Calculated properties

Within r2SCAN+rVV10 on rev-vdW-DF2 geometries, an ordered monolayer of the thiol C12H26S (R-SH → RS* + ½ H2, R = dodecyl) on pristine Cu(100) (molecules packed at 4.51 per nm², 2 to a cell) (remark: not checked against measurements; without the metal adatoms that real thiolates bind) is found to have an average reaction energy per adsorbate (uncoated surface and gas as reference, negative = favourable) of -2.66 eV.